Calculated properties

At the DD-PBE0 on HSE06 geometries level, a pair made of an Y substitutional on Zr and a Ta substitutional on Zr (Y<sub>Zr</sub>–Ta<sub>Zr</sub>) in baddeleyite (zirconia) (charge -1, spin 1/2, about C1 symmetry, nucleus: Zr with 7 O at 2.07 to 2.26 Å, 3.46 Å from the atom with the most spin) (remark: hardly checked against measurements for such a metal; the isotropic part lacks core polarization) shows a ⁹¹Zr anisotropic hyperfine coupling constant b (A∥ = a + 2b) of -0.57 MHz.